Computed values

* LaYO3(110) with a ScAl3N4(010) [wurtzite (11-20)] overlayer: r2SCAN+rVV10 W_sep 2.26 J m-2, shortest film–substrate distance 1.78 Å, dipole-induced potential shift at the interface 1.56 eV
* Sr3Sn2O7(100) with a NdN(100) overlayer: r2SCAN+rVV10 W_sep 0.70 J m-2, shortest film–substrate distance 2.53 Å, dipole-induced potential shift at the interface 0.90 eV
* YCuS2(100) with a Mo2C(111) overlayer: r2SCAN+rVV10 (remark: this method failed a lab check: work of separation) W_sep 1.86 J m-2
* AlAs0.75P0.25/AlAs on GaAs0.9375P0.0625(001): HSE06+SOC band offset CBM(AlAs) − CBM(AlAs0.75P0.25) 0.097 eV, band offset VBM(AlAs0.75P0.25) − VBM(AlAs) -0.107 eV, computed band gap Eg of AlAs0.75P0.25 1.962 eV, computed band gap Eg of AlAs 1.952 eV
* amorphous ErScO3 in contact with GaN: dielectric-dependent PBE0 (remark: a learned potential made the glass; 4f levels left out) computed energy gap of the insulator 5.668 eV
* MgAl2O4(110) with a Sn(100) overlayer: r2SCAN+rVV10 (remark: this method failed a lab check: work of separation) W_sep 0.64 J m-2
* Si(111) with an Y3Si5 overlayer, with Te segregation: DFT (r2SCAN) interface energy E_int 0.59 J m-2
* HfNI/ZrS3 vdW heterojunction: r2SCAN+rVV10 with HSE06 band edges (remark: this method failed a lab check: barrier for holes) band offset VBM(ZrS3) − VBM(HfNI) -1.410 eV
* YZn on N-terminated diamond(110): r2SCAN with HSE06 band edges (remark: this method failed its lab check) electron Schottky barrier 2.68 eV, hole Schottky barrier 2.62 eV
* Sr2TiO4(001) (K2NiF4 structure) covered by CuPd(110): r2SCAN+rVV10 with HSE06 band edges electron Schottky barrier 1.39 eV
* H as an interstitial at the interface of Al(001) on GaAs(001), ending in As, 1.56×10¹⁴ per cm²: hybrid DFT (HSE06) (remark: an idealized interface; the same calculation in r2SCAN failed its lab check on Si and Ge) electron injection barrier at the contact 0.70 eV, p-type SBH 0.65 eV
* Cu(001) on MoB(110) (α-MoB structure): r2SCAN+rVV10 W_sep 3.35 J m-2, work of adhesion (capped at twice the metal surface energy) 3.35 J m-2, θc 49 °, vertical distance across the interface 1.43 Å